Calculated properties

Task: estimate the rev-vdW-DF2 result for α-H elimination from adsorbed CpRu(CO)2(C2H5) to CpRu(CO)2(CHCH3)* + H* on Ru(10-15) precovered with 4.1 C<sub>2</sub>H<sub>5</sub>/nm² (lateral cell area: 1.69 nm²).
Answer: length of the breaking C-H bond in the transition state 1.45 Å, absolute value of the transition-state imaginary frequency, frozen slab 663 cm-1, net atomic Bader charges summed over the adsorbate in the transition state -1.05 e and zero-point energy correction to the forward activation energy -0.10 eV

Q: What does rev-vdW-DF2 give for the reaction Rh(EtCp)(cod)* → Rh(cyclo[CH2CH2CHCHCH2CHCHCH])(EtCp)* + H* on Rh(211) precovered with 7.9 NH per nm² (1.78 nm² cell, cod: 1,5-cyclooctadiene)?
A: The length of the breaking C-H bond in the transition state is 1.58 Å, the absolute value of the transition-state imaginary frequency, frozen slab is 781 cm-1, the net atomic Bader charges summed over the adsorbate in the transition state is -0.16 e and the zero-point energy correction to the forward activation energy is -0.18 eV.